Calculated properties

1. 4H-SiC, magnesium substitutional on silicon (MgSi), 4H phase, silicon k position, q = -2, 1×10²⁶ defects/m³, orientation-averaged, no scattering by free electrons or holes: PBEsol (partly with r²SCAN force constants) + T-matrix and Boltzmann transport (remark: the same calculation in r2SCAN missed its lab check on dopants that give free carriers; the defect's scattering is probably a little low) κ<sub>L</sub> (300 K, defect IFC perturbation only) 278 W/m-K